First-principles data

1. Na3AlGeSe(010) slab [Ima2], 6.9-Å-thick slab: PBEsol+D3(BJ) ionization energy 2.24 eV
2. ordered Hf0.5Zr0.5O2(010) slab [Pc], 10.1-Å-thick slab: DFT-PBE ionization energy 7.03 eV
3. InGaSb2 [P3m1], (11-20) surface, 6.7 Å film: DFT-HSE06 ionization energy 5.27 eV
4. In2NP [P3m1], (11-20) surface, 5.7 Å film: DFT-PBEsol ionization energy 5.22 eV
5. geikielite (MgTiO3), (11-20) face, 10.2-Å-thick slab: DFT-r2SCAN ionization energy 7.15 eV
6. W3S4Se2 [Cm], sheet, 1 layer: optB88-vdW (remark: doubtful) ionization energy 5.32 eV
7. zinc blende FeN(110) slab, 6.0-Å-thick slab: DFT-r2SCAN (remark: doubtful) ionization energy 5.30 eV
8. ZrSSe, neutral S vacancy (site 2 of 3) in a sheet, 24-atom cell: DFT-HSE06 (remark: doubtful: the k-mesh, or the interpolation on it, may be too coarse) ionization energy 5.10 eV